First-principles data

At the HSE06 level, Nb on Hf's site next to Sn on Hf's site in monoclinic HfO2 (P21/c) (in its lowest form at each charge) (remark: its two charges lie on unlike sites or axes; not checked against measurements) shows an ε(+1/0) − E_v of 3.78 eV, a pressure coefficient of the (+1/0) transition level relative to the valence band maximum of 10 meV/GPa and a d[E_C − ε(+1/0)]/dP of -9 meV/GPa.